a regular C-C bond near the interface of SiO2 on the polar faces of 4H-SiC (model 4), 1.1 Å into the 4H-SiC from interface 1, the Si face, (0001), of 4H-SiC against SiO2, total charge 0, reaction: C-C + H2S → C-SH + H-C by HSE06 (remark: one path at one site in one model; an end point may not be fully relaxed; more than one step, with one saddle converged; not checked against measurements) -> apparent reaction barrier measured from the isolated neutral site and gaseous H<sub>2</sub>S 4.83 eV